Computed values

amorphous InGaZnO4, O atom (bonded to 1 In and 2 Ga; 3.32 Å from the defect) at an O vacancy (charge 0; the missing O was bonded to 2 In and 1 Zn; nearest metals In at 1.7 Å, In at 2.0 Å, Zn at 2.6 Å, Ga at 3.4 Å and Ga at 3.7 Å); HSE06 on r²SCAN geometries (remark: such values missed their lab check; a learned potential made the glass); ¹⁷O quadrupole coupling C_Q (eQV_zz/h) 5.78 MHz